Simulation summary

Within r2SCAN+rVV10, amorphous Sn<sub>15</sub>Ge<sub>27</sub>Se<sub>58</sub> (at.%) (remark: a learned potential made the glass) is found to have a mass density (ρ) of 4.836 g/cc, a modulus of elasticity of 21.6 GPa, a mean coordination of 2.80, an average bond length d<sub>avg</sub> of 2.533 Å and an energy of formation of -0.250 eV/atom.